Simulation summary

TiTaAl4 [Imma, No. 74], ε_[010] = -1.5%, uniaxial by PBEsol -> longest distance from Al to its first shell of neighbours 2.938 Å, mean transverse strain 0.435 %
Bi2FeAlO6 [R3, No. 146] by MACE-MPA-0+D3(BJ) (machine-learned potential) -> bulk modulus 110 GPa